[r²SCAN+rVV10] a shorted capacitor of tetragonal (P4mm) BaTiO3 (001) between Rh(001) electrodes, 16 cation planes thick, ending in TiO2 below and BaO above, fcc Rh strained to fit the film, abrupt single-domain model, polarized toward the top interface, at the interface that the polarization points away from (remark: not checked against measurements): areal density of contacts from the film's O to the electrode's Rh = 12.7 per nm², shortest length of contacts from the film's O to the electrode's Rh = 2.04 Å, mean length of contacts from the film's O to the electrode's Rh = 2.04 Å, areal density of contacts from the film's Ti to the electrode's Rh = 25.4 per nm², shortest length of contacts from the film's Ti to the electrode's Rh = 2.90 Å, mean length of contacts from the film's Ti to the electrode's Rh = 2.91 Å
[r²SCAN+rVV10] short-circuited RhAl/KNbO3/RhAl (001) heterostructure with Rh-terminated RhAl and with KNbO3 in the tetragonal P4mm phase, 17 cation planes thick, ending in KO, CsCl-type RhAl strained to fit the film, abrupt single-domain model, at the interface that the polarization points toward (remark: not checked against measurements; the electrode is strained by up to 5.6%): areal density of contacts from the film's O to the electrode's Rh = 6.3 per nm², shortest length of contacts from the film's O to the electrode's Rh = 2.17 Å, mean length of contacts from the film's O to the electrode's Rh = 2.17 Å, areal density of contacts from the film's K to the electrode's Rh = 31.7 per nm², shortest length of contacts from the film's K to the electrode's Rh = 2.61 Å, mean length of contacts from the film's K to the electrode's Rh = 3.48 Å
[r²SCAN+rVV10] short-circuited RhAl/BaTiO3/RhAl (001) heterostructure with Rh-terminated RhAl and with BaTiO3 in the tetragonal P4mm phase, 17 cation planes thick, ending in BaO, CsCl-type RhAl strained to fit the film, abrupt single-domain model, at the interface that the polarization points away from (remark: not checked against measurements; the electrode is strained by up to 5.7%): areal density of contacts from the film's O to the electrode's Rh = 6.4 per nm², shortest length of contacts from the film's O to the electrode's Rh = 2.13 Å, mean length of contacts from the film's O to the electrode's Rh = 2.13 Å, areal density of contacts from the film's Ba to the electrode's Rh = 31.8 per nm², shortest length of contacts from the film's Ba to the electrode's Rh = 2.71 Å, mean length of contacts from the film's Ba to the electrode's Rh = 3.53 Å